Computed values

Formula; Symmetry; Method; High-frequency dielectric constant ε∞ in the independent-particle approximation; Vd; Polarization anisotropy of the absorption onset [eV]; Theoretical maximum solar cell efficiency for a film 500 nm thick [%]; abs. coeff. (589 nm) [per μm]
AgMoO2(AsO4); P212121; r2SCAN with independent particles and HSE06's gap; 4.35; 13.0; 0.11; 3.9; 0.00